Cu(iPr-amd) adsorbed on Al/Cu-terminated θ-CuAl2(101), iPr-amd: N,N'-diisopropylacetamidinate / detailed balance with unit sticking on optB88-vdW//rev-vdW-DF2 (remark: the same calculation in rev-vdW-DF2 missed its lab check on binding energies) / lg(k_des/s⁻¹) at T = 200 °C -27.0 / lg(k_des/s⁻¹) at T = 300 °C -18.8 / lg(k_des/s⁻¹) at T = 400 °C -13.1
BHCl₂_ads on rhodium (100) / detailed balance with unit sticking on rev-vdW-DF2 (remark: this method missed its lab check on binding energies) / lg(k_des/s⁻¹) at T = 200 °C -4.1 / lg(k_des/s⁻¹) at T = 300 °C -0.5 / lg(k_des/s⁻¹) at T = 400 °C 1.9